| compound | space group | measured | method | remark | ΔE_f [eV/atom] |
|---|---|---|---|---|---|
| Ni3GeSe2 | P63/mmc, #194 | - | PET-OMat-S (machine-learned potential) | doubtful: it includes the strain energy of another functional's geometry | -0.2 |
| In3PAs2 | Imm2 | - | PET-OMAD-S+D3(BJ) (machine-learned potential) | - | -0.1 |
| ZrCo6Ge4Si2 | P-6m2 | - | r²SCAN | - | -0.3 |
| La3V2O7 | I4/mmm, #139 | - | GGA-PBEsol | not the ground state; doubtful | -3.0 |
| Ta2SnSe4 | Imm2, #44 | - | rev-vdW-DF2 | doubtful: it includes the strain energy of another functional's geometry | -0.7 |
| ScTi3Co8 | R3m, #160 | - | GGA-PBEsol | - | -0.3 |
| Ti3Sn5 | Pmmm, #47 | - | r²SCAN | doubtful: it includes the strain energy of another functional's geometry | -0.1 |
| Ca3Ni2In7 | Cmmm | - | GGA-PBE | - | -0.3 |
| NbNi2 | I4/mmm, #139 | - | GGA-PBEsol | - | -0.3 |
| Ag2AuIn4 | C2/m, #12 | - | MS-PBEl | - | -0.1 |
| MnWC2 | P63/mmc, #194 | - | r²SCAN | doubtful: a missing or small moment may come from starting with too little spin, or none | 0.1 |
| MnFe6 | C2/m | - | r²SCAN | not the ground state; doubtful: it relaxed to a cell whose proportions differ from the given one's by over 8% | 0.1 |
| TaSi5CGe5 | P3m1 | - | r²SCAN | - | 0.4 |
| Co3Cu | Pmmn | - | HSE06 | doubtful: it includes the strain energy of another functional's geometry | 0.1 |
| NbWAl2Rh2 | Imm2, #44 | - | HSE06 | - | -0.5 |
| HgZn2Te3 | Imm2, #44 | - | PET-OMAD-S (machine-learned potential) | - | -0.3 |
| Mn2AlIn | P4/mmm | - | PET-OMat-S (machine-learned potential) | - | 0.1 |
| Pt3AuZn4 | P4/mmm, #123 | - | PET-OMAD-S (machine-learned potential) | - | -0.5 |
| NbTi2O6 | P-31m, #162 | - | WC | doubtful: it includes the strain energy of another functional's geometry | -3.0 |
| Sr2ZrPbO6 | P21/c, #14 | - | WC | doubtful: it includes the strain energy of another functional's geometry | -2.7 |
| AuAgC4N4 | P2/c, #13 | - | r²SCAN | doubtful: it includes the strain energy of another functional's geometry | 0.6 |
| Ba4SO3 | P-43m, #215 | - | MS-B86bl | - | -2.3 |
| TiNi7 | P-6m2, #187 | - | AM05 | doubtful: it includes the strain energy of another functional's geometry | -0.2 |
| Ca4N2ClI | R-3m, #166 | - | r²SCAN | - | -1.6 |
| SrZnBiSb | I4/mmm | - | r2SCAN-L | doubtful: it includes the strain energy of another functional's geometry | -0.6 |
| Pd3Al | Fm-3m, #225 | - | rSCAN | doubtful: it includes the strain energy of another functional's geometry | -0.6 |
| Pb3Cd3SSe5 | P3m1 | - | GGA-PBEsol | - | -0.4 |
| Fe3PtSi4 | R3, #146 | - | HSE06 | - | -0.2 |
| rutile ruthenia | - | formation enthalpy = -305 kJ/mol | r2SCAN+rVV10 | doubtful: it includes the strain energy of another functional's geometry | -1.3 |
| In2TiSe3 | P21/m, #11 | - | rev-vdW-DF2 | - | -0.7 |
| VRu4Ge3 | I4/mmm, #139 | - | BEEF-vdW | - | -0.3 |
| RhSb3Se3S5 | Cm, #8 | - | LDA | doubtful: it includes the strain energy of another functional's geometry | -0.4 |